Computed values

When the point defect V<sub>Sb</sub> in PtSiSb (Pbca, no. 61) (under the most favorable growth conditions for the defect) is calculated with r2SCAN with HSE06 band edges, the defect formation energy of the +1 charge state for E<sub>F</sub> at the valence band edge is 2.59 eV, the defect formation energy of the 0 charge state for E<sub>F</sub> at the valence band edge is 2.82 eV, the defect formation energy of the -2 charge state for E<sub>F</sub> at the valence band edge is 3.73 eV and the defect formation energy of the -3 charge state for E<sub>F</sub> at the valence band edge is 4.46 eV.